First-principles data

HSE06 ΔSCF on r2SCAN+rVV10 geometries predicts that an N atom (in H5N2Si; bonded to 2 H and N) of the adsorbed product of the step N-SiH2Cl* + N2H4 → N-SiH2(NHNH2)* + HCl (earlier: SiH2Cl2 binds at N-H and loses Cl as HCl) on NH2- and NH-covered beta-phase Si3N4(0001) (6.0 and 6.0 per nm², respectively) (surface concentration Γ = 0.67 nm⁻²) (remark: not checked against measurements; the product may have lower forms) has a N 1s core-electron binding energy shift (ΔCEBE) relative to N bound to 2 H and N in an isolated N2H4 molecule of -1.80 eV.
PBEsol ΔSCF on r2SCAN+rVV10 geometries predicts that an N atom (in C11H25HfN3; bonded to H, 2 C and Hf; donating an H bond to O; N-C 1.47 to 1.48 Å, N-Hf 2.31 Å) of reacted HfCp(NMe2)3 (turned into C11H25HfN3 (with H2 from the slab, on O)) on α-quartz SiO2(0001) with 9.7 geminal silanols per nm² (coverage 0.70 per nm²) (remark: not checked against measurements; other products may be lower) has a N 1s binding-energy shift relative to gas-phase HfCp(NMe2)3 (N bonded to 2 C and Hf), averaged over 3 atoms of this kind of 2.32 eV.
PBEsol ΔSCF on r2SCAN+rVV10 geometries predicts that an N atom (in a molecule with no bond to the surface; bonded to 2 H and C; accepting an H bond from O, donating an H bond to O) of intact adsorbed BuNH2 on (0001)-oriented α-Al2O3 with its surface hydroxylated to 15.3 bridging OH per nm² (surface concentration Γ = 0.73 nm⁻²) (remark: not checked against measurements) has a core-level N 1s binding-energy shift (relative to N bonded to 2 H and C in gaseous BuNH2) of -0.91 eV.
PBEsol ΔSCF on HSE06 geometries gives an N atom (bonded to 1 H at 1.04 Å and 3 Si at 1.79 to 1.90 Å; 5.2 Å from the defect's centre; 1.6 Å into the amorphous Si3N4 from the interface) at an N vacancy (charge +1; 1.2 Å into the amorphous Si3N4 from the interface) in a stack of Si3N4 on Si(111) (remark: atoms' shifts narrowly missed their lab check; one small model of the interface; atoms move off their sites) a core-level shift (CLS) of N 1s from its mean binding energy inside the pristine (defect-free) amorphous Si3N4 of 1.94 eV, an initial-state contribution to the N 1s core-level shift relative to the mean line position inside defect-free amorphous Si3N4 of 2.13 eV and a N 1s final-state shift, referenced to the mean peak position in the interior of the pristine amorphous Si3N4 of -0.19 eV.
PBEsol ΔSCF on r2SCAN geometries predicts that an N atom (bonded to 6 Ti at 2.15 to 2.17 Å; 3.0 Å from the defect's centre; 3.5 Å into the electrode from the electrode's outer plane that the polarization points away from) at O on N's site (3.5 Å into the electrode from the electrode's outer plane that the polarization points towards) in a stack of orthorhombic Hf0.5Zr0.5O2 sandwiched between two TiN(111) electrodes with 5.6 extra O/nm² (remark: atoms' shifts narrowly missed their lab check; one small model of the interface; the oxide has a head-to-head domain wall) has a change in the same atom's N 1s binding energy on introducing the defect of 0.05 eV, a N 1s binding-energy shift excluding final-state screening, vs. the same atom with no defect of 0.04 eV and a core-hole screening contribution to the N 1s shift with respect to the same atom in the absence of the defect of 0.01 eV.
CCSD(T) with a fixed core hole on r2SCAN+rVV10 geometries predicts that an N atom (bonded to 2 C) of gaseous pyridine (isolated molecule) has a N 1s XPS peak shift in binding energy, referenced to N with 3 bonded H neighbours in NH3 vapour of -0.78 eV.
HSE06 ΔSCF on r2SCAN+rVV10 geometries gives an N atom (bonded to 2 H and C, and to Hf of the surface) of intact adsorbed MeNH2 on a-HfO2 functionalized with OH at 6.7 groups/nm² (surface concentration Γ = 0.84 nm⁻²) (remark: not checked against measurements; one small patch, and a learned potential made the glass) a core-level N 1s binding-energy shift (relative to N bonded to 2 H and C in gaseous MeNH2) of -0.14 eV.
r2SCAN ΔSCF on HSE06 geometries predicts that an N atom (bonded to 2 Si at 1.73 to 1.74 Å and 1 Ga at 1.88 Å; 0.0 Å from the defect's centre; 1.1 Å into the amorphous Si3N4 from the interface at the metal face (0001) of Al0.25Ga0.75N) at an N dangling bond (backed by two Si and one Ga) (charge -1; 1.1 Å into the amorphous Si3N4 from the interface at the metal face (0001) of Al0.25Ga0.75N) in a stack of Si3N4 on the polar faces of Al0.25Ga0.75N (remark: atoms' shifts narrowly missed their lab check; one small model of the interface) has a change in the same atom's N 1s binding energy on introducing the defect of -2.30 eV.